Simulation summary

Compound & Symmetry & Case & Theory & Remark & Result \\
\hline
BiYO$_4$ & No. 13 & - & DFT-PBEsol & - & hole conductivity effective mass (directional harmonic mean) 2.199 m0; G$_H$ 45.96 GPa; Young's modulus (Voigt–Reuss–Hill average) 123.6 GPa; Hill-averaged Poisson ratio 0.344; v$_L$ (polycrystal) 5.013 km s⁻¹ \\
TiCoScSi$_2$ & No. 12 & (010) facet, 3.9-Å-thick slab & DFT-HSE06 & - & electronic density of states near the Fermi level (within about 0.2 eV) 0.436 states/eV per atom \\
Nb$_2$SnBaO$_8$ & No. 12 & (100) facet, 13.5-Å-thick slab & DFT-HSE06 & - & average nearest-neighbor distance ⟨d$_{NN}$⟩ 1.896 Å; z$_{max}$ − z$_{min}$ of the slab's atomic positions 12.77 Å; minimum interatomic distance 1.722 Å \\
β-osmium tetraphosphide & No. 2 & point defect Si$_{\mathrm{P}}$ (site 4 of 6), 1/36 substitution & DFT-r2SCAN & - & a 4.726 Å; unit-cell parameter b 7.196 Å; unit-cell parameter c 7.572 Å; mean distance between the dopant and its 4 nearest neighbours 2.298 Å; change in cell volume per atom 0.196 % \\
Ag2HPO4 & P3112 & Ni substituting for Ag (5-fold site), 1 in 6 & DFT-HSE06 & doubtful: it includes the strain energy of another functional's geometry & energy of substitution -0.58 eV \\
LuYO$_3$ & No. 161 & neutral point defect Y$_{\mathrm{Lu}}$, 30-atom supercell & DD-r2SCANH & - & computed width of the largest electronic gap close to E$_F$ 7.169 eV; computed E$_{LUMO}$ − E$_{HOMO}$ 7.169 eV \\
BaYCu2Ge2 & P-3m1 & neutral Ba vacancy, 24-atom cell & DFT-r2SCAN & - & electronic density of states near the Fermi level (within about 0.4 eV) 0.438 states/eV per atom \\
1T-vanadium(IV) sulfide & - & point defect Te$_{\mathrm{V}}$, 1/9 substitution & MACE-MPA-0 (machine-learned potential) & doubtful: it includes the strain energy of another functional's geometry & energy of substitution 3.42 eV \\
InPtTh & No. 189 & (10-10) facet, 19.5-Å-thick slab & DFT-PBEsol & - & surface energy 1.56 J m-2 \\
MoPd5 & Cmmm & - & r2SCAN+SOC & - & electronic density of states near the Fermi level (within about 0.2 eV) 0.786 states/eV per atom \\
Mo2SSeTe2 & - & two-dimensional crystal & DFT-HSE06 & - & computed width of the largest electronic gap close to E$_F$ 1.746 eV; computed E$_{LUMO}$ − E$_{HOMO}$ 1.746 eV \\
Ti$_4$HfN$_4$ & No. 87 & (001) facet, 4.2-Å-thick slab & DFT-r2SCAN & - & average nearest-neighbor distance ⟨d$_{NN}$⟩ 2.079 Å; z$_{max}$ − z$_{min}$ of the slab's atomic positions 2.353 Å; minimum interatomic distance 2.062 Å \\
PbIn$_2$Br$_6$ & No. 146 & - & B1WC & - & computed width of the largest electronic gap close to E$_F$ 2.891 eV; computed E$_{LUMO}$ − E$_{HOMO}$ 2.891 eV \\
Zr$_2$ScBa$_3$O$_9$ & No. 164 & neutral point defect V$_{\mathrm{O}}$ (next to 2 Zr), supercell size: 30 atoms, reference: pure elements & DFT-HSE06 & doubtful: it includes the strain energy of another functional's geometry & energy of formation -1.13 eV \\
VMgI$_4$ & No. 10 & - & r2SCAN+D3(BJ) & - & E$_{form}$ -1.28 eV atom⁻¹ \\
Ti$_2$LaSrO$_6$ & No. 121 & neutral point defect La$_{\mathrm{Ti}}$, supercell size: 40 atoms, reference: pure elements & MACE-MPA-0 (machine-learned potential) & doubtful: the cell, or its vacuum, may be too small for this result & energy of formation 1.75 eV \\